Within GGA-PBEsol, HfPtSi (010) (Pnma, orthorhombic) (film 5.8 angstroms in thickness) is found to have a work function of 4.61 eV.
Within PBE+D3(BJ), a sheet of TaMoSe4 (Pmmn) (3 layers) is found to have a work function of 5.45 eV.